DFT results

At the AFQMC on cohesion (with the RPA's size correction) level, Cs4(OH)I3 (P4mm, No. 99) shows a cohesive energy from auxiliary-field quantum Monte Carlo of 3.02 eV/atom and a relative correlation contribution to the cohesive energy of 33 %.

At the AFQMC on cohesion (with the RPA's size correction) level, the magnesium beryllium telluride MgBeTe2 (I-42d, No. 122) shows a cohesive energy from auxiliary-field quantum Monte Carlo of 3.23 eV/atom and a relative correlation contribution to the cohesive energy of 34 %.

At the AFQMC on cohesion (with the RPA's size correction) level, Ag2GaIO6 (R3, No. 146) shows a cohesive energy from auxiliary-field quantum Monte Carlo of 3.37 eV/atom and a relative correlation contribution to the cohesive energy of 64 %.

According to AFQMC on cohesion (with the RPA's size correction), the lithium beryllium nitride LiBe4N3 (P3m1, No. 156) has a cohesive energy from auxiliary-field quantum Monte Carlo of 4.88 eV/atom and a relative correlation contribution to the cohesive energy of 31 %.

According to AFQMC on cohesion (with the RPA's size correction), Li4Ca2MgSi2N6 (C2/m, No. 12) has a cohesive energy from auxiliary-field quantum Monte Carlo of 4.49 eV/atom and a relative correlation contribution to the cohesive energy of 41 %.

According to AFQMC on cohesion (with the RPA's size correction), the beryllium tungsten nitride Be3WN4 (I-42m, No. 121) has a cohesive energy from auxiliary-field quantum Monte Carlo of 5.78 eV/atom and a relative correlation contribution to the cohesive energy of 43 %.

According to AFQMC on cohesion (with the RPA's size correction), the rubidium mercury phosphide Rb2HgP (R-3m, No. 166) has a cohesive energy from auxiliary-field quantum Monte Carlo of 1.75 eV/atom and a relative correlation contribution to the cohesive energy of 68 %.

According to AFQMC on cohesion (with the RPA's size correction), zinc blende silicon carbide has a cohesive energy from auxiliary-field quantum Monte Carlo of 6.47 eV/atom and a relative correlation contribution to the cohesive energy of 31 %. Measurements on it find a cohesive energy of 1185 kJ/mol, or 6.141 eV per atom (zinc blende).